Calculated properties

DFT-r2SCAN gives orthorhombic Ca2PtO4 (space group Pbca, #61) a volume of 12.7 Å³/atom. r²SCAN+rVV10 gives monoclinic LiTlZnCl4 (space group P21/m, #11) a volume of 24.2 Å³/atom.